Simulation summary

LAK on r²SCAN geometries run on amorphous InGaZnO4 (cooled at 3 K/ps), O atom (bonded to 1 In, 1 Ga and 1 Zn; to 1 In, 1 Ga and 2 Zn without the defect; 2.85 Å from the defect) at an O vacancy holding one H (charge -1; as H on metal; the missing O was bonded to 1 In, 1 Ga and 2 Zn; nearest metals Ga at 1.2 Å, Ga at 1.7 Å, Ga at 2.8 Å, Zn at 3.0 Å and In at 3.3 Å) (remark: such values missed their lab check; a learned potential made the glass; it may ionize in a larger cell; metals trap two of the electrons, and in HSE06 such forms are almost never as stable as charge +1) finished: quadrupole coupling C_Q of ¹⁷O = 3.60 MHz